1. O interstitial at the coincidence-site interface between Si-terminated NiSi2(111) and Ta-terminated WC-type TaN(0001), Γ = 1/0.88 atoms/nm², 7:12 interface supercell, twisted by 10.9°, TaN lattice strained -1% and -1%: GGA-PBEsol (remark: the same calculation in r2SCAN missed its lab check; an idealized interface, with no sites tried inside the TaN; the conductor would break within itself first) Rice-Wang change in the work of separation per solute atom (negative if embrittling) (solute on the TaN fracture surface) -2.49 eV